Calculated properties

- low-density a-InGaZnO4 (ρ = 5.24 g/cm³), In atom (bonded to 5 O; 3.52 Å from the defect) at an O vacancy (charge +2; the missing O was bonded to 1 Ga and 3 Zn; nearest metals Zn at 1.8 Å, Ga at 2.0 Å, Zn at 2.8 Å, Zn at 2.8 Å and In at 3.5 Å): r2SCAN meta-GGA (remark: not checked against measurements; a learned potential made the glass; includes a lasting rearrangement of the glass; without the cell's charged background, about 0.2 eV higher per unit of positive charge; with the core hole its sign may differ) In 1s BE shift (initial state only) vs. mean In BE of the defect-free film -0.23 eV, initial-state In 1s core-level binding energy shift relative to the same atom in the defect-free structure -0.19 eV
- non-crystalline In–Ga–Zn oxide with [In]:[Ga]:[Zn] = 4:1:1, O atom (of a hydroxyl; neighbours In at 2.07 Å (which has 6 O), In at 2.21 Å (4 O), In at 2.54 Å (7 O); H at 0.973 Å; 0.97 Å from the defect) at interstitial H (charge -1; as a hydroxyl; nearest metals In at 2.4 Å, In at 2.5 Å, In at 2.8 Å, In at 2.9 Å and In at 2.9 Å): r2SCAN meta-GGA (remark: such values missed their lab check; a learned potential made the glass; it may ionize in a larger cell; metals trap two of the electrons, and in HSE06 such forms are almost never as stable as charge +1; includes a lasting rearrangement of the glass; the sign means little, as η is near 1) ¹⁷O QCC (C_Q) -6.05 MHz, ηQ 0.91
- rhombohedral antimony telluride in R-3m, No. 166, hydrogen interstitial: r2SCAN+rVV10 with HSE06 band edges (remark: an unsure finite-size correction; a lower state may be missing; spin-orbit coupling matters here, and is left out; this method missed its lab check) ε(+1/−1) − Ev 0.14 eV, Ec − ε(+1/−1) 0.30 eV
- ZrO2 in the polar orthorhombic Pca2_1 phase, (101) film, +1% biaxial strain, single domain, axis 1 = long axis, axis 3 ∥ P (fluorite reference): GGA-PBEsol (remark: not checked against measurements) piezoelectric strain coefficient d33,f of a clamped thin film, normal to the film plane -3.34 pm/V